Calculated properties

LAK on r²SCAN geometries predicts that Al-doped 4H-SiC (P6₃mc, 1.56% of C sites substituted, 7.6×10²⁰ cm⁻³) (periodic array of neutral dopants, site beside 4 Si (hexagonal), at the undoped r2SCAN lattice, site symmetry 3m, no spin-orbit coupling) (remark: not checked against measurements; another form is close in energy, and other methods may prefer it) has a projection of the CBM state onto Al of 1.5 % and an Ec(minority spin) − Ec(majority spin) of 0.011 eV.
r2SCAN predicts that the 4H polytype of SiC (P6₃mc) with aluminum substituted for 2.78% of its carbon atoms (1.3×10²¹ dopants per cm³) (periodic array of neutral dopants, site beside 4 Si (quasi-cubic), at the undoped r2SCAN lattice, site symmetry 3m, no spin-orbit coupling) (remark: not checked against measurements; another form is close in energy, and other methods may prefer it) has a projection of the CBM state onto Al of 1.7 % and an Ec(minority spin) − Ec(majority spin) of 0.029 eV.